When cadmium mercury telluride (CdHg5Te6) in P31m (+0.75% shear strain between [1-100] and [0001]) is calculated with MACE-MPA-0 (machine-learned potential), the elastic strain energy is 0.073 meV per atom and the σ_shear is 0.084 GPa.